Calculated properties

reactant complex of the gas-phase abstraction Ni(EtCp)2 + OH → Ni(cyclo[C(CH2CH2)CHCHCHCH])(EtCp) + H2O, in the doublet electronic state by PBE0-D3(BJ)//ωB97X-D3(BJ) (remark: not checked against measurements) -> enthalpy at 298 K relative to the separated reactants -109.3 kJ/mol
bare Rh(111), Cl atom (bonded to 3 Rh of the surface) of the adsorbed product of the step MoOCl4 → MoOCl3* + Cl*, coverage 1.01 per nm² by RPBE ΔSCF on r2SCAN+rVV10 geometries (remark: not checked against measurements; the product may have lower forms) -> core-level Cl 2p3/2 binding-energy shift (relative to Cl bonded to Mo in gaseous MoOCl4, after adding the adsorbate-free surface's work function) -2.13 eV
the third transition state in the aqueous oxidation of the Ge-Si bond of GeH(SiH3)(OH)-SiH3 (a cluster model of SiGe) by H2O2 with F⁻, 3 further explicit waters, etchant at 1 mol/L, its parts already together, multistep oxidation; at this point: Ge-O forms, Ge-Si breaks, O-O breaks and 2 H transfers by B3LYP-D4/C-PCM -> Ge-Si distance (bond to the leaving group) 2.767 Å, magnitude of the imaginary frequency 429 cm-1, Ge-O distance (forming bond) 2.701 Å, angle between the forming bond and the bond to the leaving group 37 degrees
ZrCl4 adsorbed on the clean TaC(100) surface, molecular adsorption, coverage 0.78 nm⁻² by r2SCAN+rVV10 -> deformation energy of the surface 0.89 eV, deformation energy of the adsorbate 2.62 eV, interaction energy of the deformed adsorbate and surface -7.79 eV, nonlocal dispersion term of the adsorption energy -0.75 eV, zero-point energy change on adsorption 0.04 eV, highest harmonic wavenumber of the adsorbate 316 cm-1
single zirconium adatom at an A-type step, with its square microfacet, on Pt(111) by r2SCAN+rVV10 (remark: this method missed its lab check on barriers; the adatom is metastable, as it's lower once it enters or rearranges the surface; the program warned about an electronic state; the slab's magnetism may be an artefact) -> barrier for descending the step by a hop, from its upper edge 0.967 eV, Ehrlich-Schwoebel barrier by a hop (descent saddle less terrace saddle) 0.909 eV
hexagonal GaN, fluorine–manganese complex (F_N–Mn_Ga), most stable configuration of each charge state by r²SCAN (remark: not checked against measurements) -> relaxation volume (charge +1, Fermi level at the valence band top) 8.4 Å³, relaxation volume (charge +1, Fermi level at the conduction band bottom) 14.1 Å³, slope of the formation energy with tensile biaxial strain in the (001) plane (charge +1, Fermi level at the valence band top) -190 meV/%, slope of the formation energy with tensile strain under uniaxial stress along [100] (charge +1, Fermi level at the valence band top, minimum over orientations) -68 meV/%, slope of the formation energy with tensile strain under uniaxial stress along [100] (charge +1, Fermi level at the valence band top, maximum over orientations) -62 meV/%
MFM capacitor at V = 0 (film: Pca21 Hf0.5Zr0.5O2 (111), both electrodes: Ru (0001)), 6 cation planes thick, ordered alloy, hcp Ru strained to fit the film, abrupt single-domain model, polarization counted from cubic fluorite, with Zr in place of all the outermost cations at its top interface by TASK on r2SCAN+rVV10 geometries (remark: not checked against measurements; such voltages were far off in lab checks, mostly with the wrong sign) -> built-in voltage (top electron barrier minus bottom, at zero displacement field) 0.03 V
a shorted capacitor of polar (Pca21) Hf0.5Zr0.5O2 (001) between O-ended IrO2(100) electrodes, 8 cation planes thick, ordered alloy, rutile IrO2 strained to fit the film, abrupt single-domain model, polarization counted from cubic fluorite, with 1 O removed for each outermost cation at its top interface, polarized away from the top interface by PBEsol on r2SCAN+rVV10 geometries (remark: not checked against measurements; an electrode reconstructed; the reference film became distorted at an interface; includes any change in the interface's reconstruction) -> energy change from the stoichiometric interface (relative to O2 at 0 K, uncorrected) 3.00 eV per O removed